First-principles data

DFT (LDA) run on rhombohedral CrTiC2 (R-3m) (remark: doubtful: it includes the strain energy of another functional's geometry) finished: energy of formation = -0.42 eV/atom